DFT results

With r2SCAN ΔSCF on r2SCAN+rVV10 geometries, we obtain for a surface Mo atom (bonded to H and 10 Mo, and to B of the adsorbate; level with the adsorbate-free surface's top heavy atom; one of 3 alike) beside intact adsorbed BH3 on clean Mo(110) (0.89 nm⁻² coverage) (remark: its lab check passed, but had no case like this) a Mo 3d5/2 binding energy (referenced to the Fermi level, calibrated to one measured line) of 227.75 eV, an EB(Mo 3d5/2) − EB(substrate Mo 3d5/2) of -0.15 eV, a Mo 3d5/2 initial-state shift vs. the substrate line of -0.04 eV and a final-state component of the Mo 3d5/2 CLS (referenced to the substrate line) of -0.11 eV.